First-principles data

According to HSE06, Al5N4Sb [R3m] (remark: doubtful: it includes the strain energy of another functional's geometry) has an E_f of -1.11 eV per atom. At the PBEsol level, Al3MnRh2 [P4/mmm] shows a cell volume per atom of 12.9 Å³/atom. According to r²SCAN, CuHfPdSi2 [I-4m2] has a cell volume per atom of 14.8 Å³/atom. According to PBEsol, ordered In0.5Ga0.25Al0.25P [P-4m2] has an E_f of -0.33 eV per atom. According to HSE06, ThCr2Si2-type BaRh2As2 [I4/mmm] has a cell volume per atom of 21.0 Å³/atom. According to LDA, Zr3SSe5 [P3m1] (+1% biaxial strain in the (0001) plane) has a cell volume per atom of 23.6 Å³/atom. At the MACE-MPA-0 (machine-learned potential) level, BGa2NP2 [Cm] shows an E_f of -0.24 eV per atom. According to r²SCAN, Au4Zn3Zr [P4/mmm] has an E_f of -0.32 eV per atom.